G0W0 with the Bethe-Salpeter equation (from r2SCAN) run on K4InBr4Cl (I4/m) finished: theoretical optical band gap (G0W0-BSE) = 4.21 eV, lowest direct excitonic transition energy from G₀W₀ and the Bethe–Salpeter equation = 4.23 eV, theoretical exciton binding energy included in the optical gap = 1.14 eV
G0W0 with the Bethe-Salpeter equation (from r2SCAN) run on trigonal InGaTeO6 (P321) finished: theoretical optical band gap (G0W0-BSE) = 3.49 eV, lowest direct excitonic transition energy from G₀W₀ and the Bethe–Salpeter equation = 3.49 eV, theoretical exciton binding energy included in the optical gap = 0.21 eV
G0W0 with the Bethe-Salpeter equation (from r2SCAN) run on trigonal In2TeO6 (P321) finished: theoretical optical band gap (G0W0-BSE) = 3.48 eV, lowest direct excitonic transition energy from G₀W₀ and the Bethe–Salpeter equation = 3.48 eV, theoretical exciton binding energy included in the optical gap = 0.22 eV